{"formula": "monoclinic NbVWS8", "sg": "Cm", "case": "P = 1 GPa", "xc": "DFT (LDA)", "density of states N(E) averaged over approximately EF ± 0.4 eV [states/eV per atom]": 0.307}
{"formula": "tetragonal Ag3In2Sn", "sg": "P4/mmm", "case": "under uniaxial strain of +1.5% in the [100] direction", "xc": "DFT-PBEsol", "density of states N(E) averaged over approximately EF ± 0.2 eV [states/eV per atom]": 0.375, "uniaxial stress (tension positive) [GPa]": 0.685}
{"formula": "hexagonal LaAg2", "sg": "P6/mmm", "xc": "DFT-PBEsol", "frequency of the lowest Γ-point optical mode (negative values denote imaginary frequencies) [cm⁻¹]": 75.41}
{"formula": "trigonal ordered Mg0.5Cd0.5Te", "sg": "P3m1", "case": "P = 8 GPa", "xc": "DFT-PBEsol", "remark": "without LO-TO splitting", "highest optical phonon frequency at Γ [cm⁻¹]": 308}